Calculated properties

r2SCAN+rVV10 gives Ta single atom + 21.8° 5/7 tilt GB (N-N bonds) in free-standing h-BN monolayer (remark: not checked against measurements; a trap on the path costs more to leave; from below, a trap on the path costs more to leave) a barrier to pass through the sheet from where it lands (from above) of 0.95 eV and a barrier to pass through the sheet from where it lands (from below) of 1.14 eV.
r2SCAN+rVV10 predicts that a free-standing (101) film of 8 cation layers cut from polar orthorhombic (Pca21) HfO2 (polar axis c, with 1 × (O added as a peroxide) on each face per 36 Å² cell) (remark: not checked against measurements; it may have no barrier to the lower form; only metastable) has a mean cation Bader charge in cation layer 7 (counted from the polarization's positive face) of 2.64 e and a mean cation Bader charge in cation layer 8 (counted from the polarization's positive face) of 2.60 e.
r2SCAN-D4//ωB97X-D3(BJ) predicts that the gas-phase ion-pair formation e⁻ + CH2SiMe3 → SiMe3⁺ + CH2⁻ + e⁻ (parent molecule: trimethylsilylmethyl radical) (remark: not checked against measurements) has a thermochemical threshold energy at 0 K of 9.91 eV.
DFT (r2SCAN) gives interstitial Al diffusion in anatase (TiO2) (path: the lowest for long-range travel, charge +3) (remark: not checked against measurements) a migration barrier at a hydrostatic volume change of -1.5% of 1.090 eV, a migration barrier at a hydrostatic volume change of +1.5% of 1.114 eV, a migration barrier at -2% biaxial strain in the (001) plane of 1.161 eV, a migration barrier at +2% biaxial strain in the (001) plane of 1.082 eV, a migration barrier at -1% strain under uniaxial stress along [100] in the most favourable orientation of 1.066 eV and a migration barrier at +1% strain under uniaxial stress along [100] in the most favourable orientation of 1.050 eV.
ωB97M(2)//PBE0-D3(BJ) predicts that the gas-phase reaction Sc(tBu)3 → ScH(tBu)2 + Me2C=CH2 (remark: not checked against measurements) has a reaction enthalpy at 298 K of 92.7 kJ/mol.
RPBE//r2SCAN+rVV10 gives the reaction SiCl2(g) → SiCl2* (addition to dangling bonds; the Si atom bridges the two sites) at an atom of a step's edge and a top atom bonded to it (bare C and bare Si) on stepped 4H-SiC(0001) surface with bilayer steps, H-terminated except at the reaction site (2.62 nm² cell) (remark: not checked against measurements) a reaction energy (from the separated reactants to the product) of -1.25 eV.
transition-state theory on optB88-vdW//r2SCAN+rVV10 predicts that the reaction Mo(NMe2)4 → C8H23MoN4* + H* (by C-H scission, on the surface's metal atoms; Mo(NMe2)4 = tetrakis(dimethylamido)molybdenum) at a full inhibitor layer of acetic acid (bound by AcOH → C2H3O2* + ½ H2; 5.6 per nm²) on clean TiN(100) (1.78 nm² cell, gas at 10 Pa) (remark: not checked against measurements; from a constrained structure, not a true saddle; its electronic state is in doubt; the final products' energy is unknown; with estimated vibrations) has a log10 of the net rate per site in s⁻¹, ignoring competing reactions (150 °C) of -37.9, a log10 of the net rate per site in s⁻¹, ignoring competing reactions (250 °C) of -32.0 and a log10 of the net rate per site in s⁻¹, ignoring competing reactions (350 °C) of -27.9.
PBE0-D3(BJ) gives the gas-phase reaction GeCl3(SMe) → GeCl3 + SMe a Ge-S distance to the leaving ligand in the reactant of 2.174 Å, a total Wiberg-Mayer bond order to the leaving ligand of 0.97, a relaxed force constant of the bond that breaks of 243 N/m, a Bader charge on the leaving ligand in the reactant of -0.27 e and an electronic dissociation energy to unrelaxed fragments of 302 kJ/mol.
ωB97X-D3(BJ) predicts that gaseous Nb(SiHCl2)F4 has a dipole moment of 0.94 D.
harmonic transition-state theory on RPBE//rev-vdW-DF2 predicts that acac* + N2H4* → Hacac* + NH2NH* on Rh(111) (Hacac: acetylacetone (enol), acac: acetylacetonate) has a log10 of the backward rate constant in s⁻¹ (300 °C, per site at unit coverages) of 8.8.
RPBE on r2SCAN geometries predicts that the superlattice intrinsic stacking fault on (111) in TiAl in No. 123 (with a shift of 1/6[11-2], under 3% tensile strain along the plane's normal, counting the work against that constant stress) (remark: the same calculation in r2SCAN missed its lab check) has a fault energy of 178 mJ/m².
optB88-vdW//r2SCAN+rVV10 gives the reaction Ru(tmm)(CO)3 → C7H5O3Ru* + H* (by C-H scission; Ru(tmm)(CO)3 = tricarbonyl(trimethylenemethane)ruthenium) at a full inhibitor layer of ethanethiol (bound by EtSH → C2H5S* + ½ H2; 6.3 per nm²), less one molecule per cell, on bare (0001) face of ruthenium (1.57 nm² cell) (remark: not checked against measurements; an unconfirmed saddle; the inhibitors move aside, over an unknown barrier) a transition-state energy (relative to the separated reactants) of 1.65 eV, an activation barrier (from the adsorbed state) of 2.19 eV and a shift of the transition-state energy by the inhibitor (inhibited less uninhibited surface, each at its best site) of 4.37 eV.
r2SCAN-D4//ωB97X-D3(BJ) gives the gas-phase dissociative electron attachment e⁻ + SiH3(dmp) → SiH2(dmp) + H⁻ (dmp: 3-dimethylaminopropyl) (remark: not checked against measurements) a thermochemical threshold energy at 0 K of 2.93 eV.
harmonic transition-state theory on optB88-vdW//rev-vdW-DF2 predicts that the reaction C2H4* → 2 CH2* on Si-terminated MnP-type RhSi(011) (axes b < a < c) (remark: the same calculation in rev-vdW-DF2 missed its lab check on barriers) has a log10 of the forward rate constant in s⁻¹ (200 °C) of -5.1, a log10 of the forward rate constant in s⁻¹ (300 °C) of -1.9, a log10 of the forward rate constant in s⁻¹ (400 °C) of 0.4, a log10 of the backward rate constant in s⁻¹ (300 °C, per site at unit coverages) of 2.6 and a log10 of the reaction probability per collision from the gas (300 °C) of -10.0.
r2SCAN + Landauer transport gives Ti at the [1-10]-tilt Σ3 (112) coherent twin boundary in body-centered cubic Mo (substituting for Mo, 1.37 solute atoms per nm²) (remark: this method missed its lab check on pure metals' clean boundaries; the solute hardly binds there; the solute's site lies off the boundary plane; may not be converged) a specific resistance added to the clean boundary's of 0.052 fΩ m², a specific resistance of 0.713 fΩ m², a mean electron reflection probability of 46.1 % and a Landauer conductance per area of 0.6467 ×10¹⁵ S/m².
hybrid DFT (HSE06) predicts that a substitutional Fe atom in C in No. 227 (net spin 0 μB at charge 0 and 1 μB at charge -1) (remark: the carrier changes its orbital on the way; such barriers missed their lab check, and real ones can be far lower) has a Marcus capture barrier (electron capture at charge 0) of 1.23 eV.
transition-state theory on r2SCAN+rVV10 gives the reaction Si-CH3 + HBr → Si-Br + CH4 of one molecule with one Si-CH3 bond in hydrogenated amorphous silicon carbon nitride (SiCN:H) with 39 at.% H (model composition Si36N22C28H54) (at one 1.87 Å bond picked for a low transition state, with the attacked Si bonded to 1 N and 3 C, and the leaving C to 3 H and 1 Si at angles of 111°, 111° and 112° to the bond) (remark: not checked against measurements; the glass is a bond-switching model; may be several orders of magnitude too high; the highest of 2 saddles; a higher saddle may lie on the way; no tunnelling or back reaction) a log10 of the rate constant in s⁻¹ (once the molecule is beside the bond, 25 °C) of 1.6 and a log10 of the rate per bond in s⁻¹ (in equilibrium with the gas at 1 bar, 25 °C) of -1.8.
r2SCAN+rVV10 gives the band of the symmetric C-H stretch of CH2 bonded to C and N (mixed with the antisymmetric C-H stretch of CH3 bonded to C; the higher in wavenumber of 2 such; one mode per cell) at the reacting site after the step Hf(NEtMe)4 → Hf(NEtMe)3* + NEtMe* on bare α-quartz SiO2(0001), closed by siloxane bridges (1.4 nm² cell) (remark: the product may have lower forms) a mean length of the stretching bonds of 1.086 Å, a Cartesian force constant between the bond's two atoms (along the bond) of 31.5 eV/Å² and a share of the named motion in the band of 79 %.
LAK on r2SCAN geometries predicts that an O atom (bonded to 2 In and 1 Zn; 3.45 Å from the defect) at interstitial H (charge -1; as H on metal; nearest metals Zn at 1.7 Å, Zn at 1.8 Å, In at 3.1 Å, In at 3.4 Å and Zn at 3.7 Å) in a-InGaZnO4 at a low density of 5.24 g/cm³ (remark: such values missed their lab check; a learned potential made the glass; the structure isn't a minimum in HSE06; usually not the lowest form at this charge; includes a lasting rearrangement of the glass; the sign means little, as η is near 1) has a quadrupole coupling C_Q of ¹⁷O of -4.37 MHz.
rev-vdW-DF2 gives the SiF3* → SiF2* + F* step on the Si-terminated IrSi(011) slab (axes b < a < c) a Si-F distance in the transition state (breaking bond) of 1.93 Å, a magnitude of the transition state's imaginary frequency (rigid slab) of 56 cm-1, a net Bader charge on the adsorbate in the transition state of -0.13 e and a zero-point correction to the forward barrier of -0.03 eV.
harmonic transition-state theory on optB88-vdW//rev-vdW-DF2 gives the surface reaction TaCl5* + H* → TaCl4* + HCl* on the Si-terminated TaSi2(10-12) surface (remark: the same calculation in rev-vdW-DF2 missed its lab check on barriers) a log10 of the forward rate constant in s⁻¹ (200 °C, per site at unit coverages) of -2.4, a log10 of the forward rate constant in s⁻¹ (300 °C, per site at unit coverages) of 0.4, a log10 of the forward rate constant in s⁻¹ (400 °C, per site at unit coverages) of 2.4 and a log10 of the backward rate constant in s⁻¹ (300 °C, per site at unit coverages) of 7.1.
PBEsol on HSE06 geometries gives Ta in an interstitial position in β-Si3N4 (charge +2, spin 3/2, about S6 symmetry, nucleus: N with 3 Si at 1.77 to 1.79 Å and 1 Ta at 2.37 Å, 2.37 Å from the atom with the most spin, mean of 6 alike) an isotropic ¹⁴N hyperfine coupling a of -0.31 MHz, an axial ¹⁴N hyperfine coupling b (A∥ = a + 2b) of -0.20 MHz, a quadrupole coupling eQVzz/h of ¹⁴N of -1.05 MHz and a net spin on the atom (in its Voronoi cell) of 0.045 electrons.
CCSD(T)//ωB97X-D3(BJ) predicts that gaseous Si(OH) (name: hydroxosilicon) (remark: not checked against measurements) has a vertical ionization energy of 7.00 eV, an adiabatic ionization energy of 6.63 eV, a vertical electron affinity of 0.31 eV, an adiabatic electron affinity of 0.41 eV and an anion vertical detachment energy of 0.52 eV.
transition-state theory on ωB97M-V//r2SCAN+rVV10 gives tricarbonyl(trimethylenemethane)ruthenium adsorbed on a-Al2O3 (7.2 OH/nm²) (1.11 nm² cell, gas at 10 Pa) (remark: not checked against measurements; one patch of a glass that a learned potential made; the slab has a lower form) a log10 of the equilibrium fractional coverage by the intact molecule, ignoring reactions (250 °C) of -6.6.
HSE06 + a hydrogenic model with r2SCAN's band mass gives Sn on In's site in zinc-blende InSb in F-43m (remark: an unsure finite-size correction; spin-orbit coupling matters here, and is left out; this method missed its lab check) a transition level above valence band (+1/0) of 0.36 eV and a transition level below conduction band (+1/0) of 0.00 eV.
HSE06 on r2SCAN+rVV10 geometries predicts that rock salt GaN with Dy on 25% of the cation sites (stress-free, one quasi-random Ga36Dy12N48 cell) (remark: not checked against measurements; 4f levels left out) has a highest filled level relative to the wurtzite phase's (aligned at the anions) of 0.44 eV and a lowest empty level relative to the wurtzite phase's (aligned at the anions) of 0.00 eV.
scalar-relativistic ωB97M-V predicts that the Sb + Ba system (two neutral atoms in free space) (lowest electronic state found, relative to the separate atoms) (remark: not checked against measurements) has an interaction energy (0.35 Å apart) of 10141.6 eV, an interaction energy (0.4 Å apart) of 7089.1 eV, an interaction energy (0.45 Å apart) of 5082.1 eV, an interaction energy (0.5 Å apart) of 3737.7 eV, an interaction energy (0.6 Å apart) of 2069.4 eV and an interaction energy (0.7 Å apart) of 1239.3 eV.
rev-vdW-DF2 gives surface-bound SiCl4 on silicon-terminated Mo3Si(110) (remark: this method missed its lab check on binding energies) a harmonic free energy of adsorption at 10 Pa (200 °C) of 0.74 eV, a harmonic free energy of adsorption at 10 Pa (300 °C) of 0.97 eV and a harmonic free energy of adsorption at 10 Pa (400 °C) of 1.20 eV.
r2SCAN on r2SCAN+rVV10 geometries predicts that one H2 molecule in a-SiOCN (11 at.% H, Si40O40N18C10H14 supercell) (at one cell's lowest site, centred 2.63 Å from the nearest atom of the undisturbed glass, closest contact H to H 2.58 Å) (remark: not checked against measurements; the glass is a bond-switching model) has a solution energy (from the free gas, negative if bound) of -0.05 eV.
rev-vdW-DF2 predicts that the reaction SiCl2N(CH3)2* → SiClN(CH3)2* + Cl* on Si-terminated PtSi(011) (axes b < a < c) (remark: this method missed its lab check) has an activation barrier from the adsorbed reactant of 0.53 eV.
HSE06 on r2SCAN+rVV10 geometries predicts that rs-Zn0.67Mg0.33O with 16.7 cation% Be (stress-free, one quasi-random Zn24Mg16Be8O48 cell) (remark: this method missed its lab check) has a computed band gap (counting any defect levels) of 3.74 eV.
r2SCAN+SOC + Boltzmann transport with a constant mean free path predicts that ordered Mg0.5Zn0.5Ag in No. 225 (r2SCAN structure) (remark: not checked against measurements) has a transverse orbital magnetoresistance Δρ/ρ (averaged over three axes, with field times mean free path at 100 T nm) of 0.68 %, a transverse orbital magnetoresistance Δρ/ρ (averaged over three axes, with field times mean free path at 1000 T nm) of 21 %, a longitudinal orbital magnetoresistance Δρ/ρ (averaged over three axes, with field times mean free path at 100 T nm) of 0.27 % and a longitudinal orbital magnetoresistance Δρ/ρ (averaged over three axes, with field times mean free path at 1000 T nm) of 9.8 %.